We ran DD-RSH-CAM with spin-orbit coupling on bismuth orthoborate (space group P2_1/c, no. 14) and found that its calculated energy by which the lowest direct gap exceeds the band gap with the DD-RSH-CAM functional is 0.04 eV.
When In7Y (space group P4/mmm, no. 123) is calculated with r2SCAN, the mass per unit volume is 7.25 g/cm³, the energy relative to competing phases is 50 meV/atom and the electronic density of states at the Fermi level N(EF) is 0.45 per eV per atom.
We ran r2SCAN+rVV10 on ZrBa2S4 (space group P4_2/ncm, no. 138) and found that its K0 is 61 GPa.
We ran r2SCAN with independent particles and HSE06's gap, at long wavelengths on Ba2MgB2O6 (space group R-3m, no. 166) (gap: HSE06, wavelength: 420, thickness: 500) and found that its static refractive index in the independent-particle approximation is 1.783 and its Δn(ω→0) in the IPA is 0.083.
When Bi2YO4I (space group P4/mmm, no. 123) is calculated with r2SCAN+rVV10, the calculated bandgap energy is 1.85 eV.
When Bi2NiO6 (space group P42/mnm) (temperature: 300, mass of: O, mass: 64.0) is calculated with Boltzmann equation in r2SCAN+U, with O's mass set to 64, the mean fractional linewidth ⟨Γ/ω⟩ at T = 300 K from the phonon BTE (r2SCAN+U, one element assigned a different mass) is 1.30 %, the interband tunnelling share of the lattice thermal conductivity at 300 K (Boltzmann equation, r²SCAN+U, modified mass for one element) is 5.00 %, the ratio of four-phonon to total scattering for heat-transporting modes at T = 300 K in an r2SCAN+U BTE calculation with the mass of one atomic species altered is 16.0 % and the phonon MFP at 50% κL accumulation at 300 K from the r2SCAN+U BTE with the atomic mass of one element modified is 24.7 nm.
When SnSrGeO5 (space group C2/c, no. 15) is calculated with r2SCAN, the mass per unit volume is 5.50 g/cm³, the energy relative to competing phases is -21 meV/atom and the cohesive energy (E_coh) is 5.19 eV/atom.
When BiRu2Dy5 (space group I4/mcm, no. 140) is calculated with r2SCAN, the K0 is 59 GPa.
When SnGe7Te8 (space group R3m) is calculated with r2SCAN+rVV10, the mean atomic volume is 27.9 Å³/atom.
We ran G0W0@r2SCAN on D03 W3Ta and found that its inelastic lifetime τ of 2 eV electrons in the G0W0 approximation is 20.9 fs, its electron inelastic mean free path λ at 2 eV in the G0W0 approximation is 16.8 nm, its electron inelastic mean free path λ at 5 eV in the G0W0 approximation is 1.3 nm, its quasihole lifetime at 2 eV from one-shot GW is 10.1 fs and its G0W0 hole inelastic mean free path at 2 eV is 4.4 nm.
When MgSc2O (space group R-3m, no. 166) (gap: HSE06) is calculated with an index that was given by hand (remark: with an index that was given by hand), the mask-induced best-focus difference between two pitches is 11.6 nm, the thickness giving an optical density (OD) of 3 at a wavelength of 193 nm is 80 nm, the image contrast of the mask's dense lines is 95.3 %, the Re(ñ) of the film at 193 nm is 1.13 and the film extinction coefficient at 193 nm is 1.39.
We ran r2SCAN on Ba3Sr4O7 (space group Immm) and found that its mass per unit volume is 5.46 g/cm³, its energy relative to competing phases is 36 meV/atom and its cohesive energy (E_coh) is 5.22 eV/atom.
When Sn3Se3S (space group P2_1/m, no. 11) is calculated with r2SCAN, the magnetic moment is 0.00 μB per atom.
We ran derived from AMSET without the carriers' screening of phonons (r2SCAN's bands fitted to HSE06's, with spin-orbit coupling), and from the phonons' Boltzmann equation (r2SCAN+rVV10) on wurtzite CdS (space group P63mc) (temperature: 300) and found that its maximum p-type thermoelectric figure of merit at 900 K (κL scaled from 300 K) is 0.458.
We ran r2SCAN on bismuth triazide (space group P-1, no. 2) and found that its shear modulus is 12 GPa and its elastic modulus (E) is 30 GPa.
We ran the bands' velocities (r2SCAN, with PBEsol's spin-orbit correction) on Au5Pt4 (space group I4/mmm, no. 139) and found that its plasma frequency (r2SCAN, with any SOC correction) is 5.13 eV.
We ran r2SCAN on ZnFe2 (space group P-3m1, no. 164) and found that its largest atomic magnetic moment is 2.57 μ_B, its net magnetization is 1.53 T, its magnitude of the spin polarisation of the Fermi-level density of states is 30 % and its energy gain of the FM state over the most stable alternative spin configuration is 66 meV per magnetic atom.
When Hf2InC MAX phase (space group P63/mmc) is calculated with r2SCAN, the r2SCAN square-wire resistivity ρ (w = 8 nm, T = 300 K) is 18.8 μΩ cm.
We ran r2SCAN on In3AgSr2 (space group P3m1, no. 156) and found that its shear modulus is 23 GPa and its elastic modulus (E) is 57 GPa.
When NaCaMnO4 (space group Pnma) is calculated with r2SCAN+U, quasi-harmonic to first order, the orientation-averaged CLTE at 300 K calculated with r²SCAN+U is 12.7 10⁻⁶/K, the average linear CTE (300–1000 K, r2SCAN+U) is 14.3 10⁻⁶/K, the average Grüneisen parameter at 300 K (r2SCAN+U) is 1.12 and the thermal pressure coefficient (∂P/∂T)_V at 300 K (r2SCAN+U) is 2.53 MPa/K.
When Pb4Au3Cs (space group Cmcm, no. 63) is calculated with r2SCAN, the mass per unit volume is 10.47 g/cm³, the energy relative to competing phases is 60 meV/atom, the cohesive energy (E_coh) is 2.93 eV/atom and the electronic density of states at the Fermi level N(EF) is 0.40 per eV per atom.
We ran r2SCAN on Fe2HfSi2 (space group Pbcm, no. 57) and found that its mass per unit volume is 8.75 g/cm³, its energy relative to competing phases is -14 meV/atom, its cohesive energy (E_coh) is 5.54 eV/atom and its electronic density of states at the Fermi level N(EF) is 0.49 per eV per atom.
We ran HSE06 on BeZnTe2 (space group I-42d, no. 122) (temperature: 300) and found that its lattice thermal conductivity along the most conductive direction at 300 K from the Boltzmann transport equation with HSE06 is 16.47 W/mK, its average lattice thermal conductivity without isotope scattering at 300 K from the Boltzmann transport equation using HSE06 is 17.11 W/mK, its 4ph share of the total scattering rate of heat-carrying phonons at 300 K (HSE06 phonon BTE) is 9.1 %, its phonon mean free path at 50% cumulative lattice thermal conductivity at 300 K (BTE, HSE06) is 189.4 nm, its κ_lat (a axis, 300 K, HSE06 BTE) is 16.47 W/mK and its b-axis lattice thermal conductivity at 300 K (HSE06, phonon BTE) is 16.47 W/mK.
We ran PBEsol on byströmite (magnesium antimonate) (temperature: 300, grain: 50) and found that its lattice thermal conductivity κl parallel to c at T = 300 K from Boltzmann transport calculations with the PBEsol functional is 27.95 W/mK.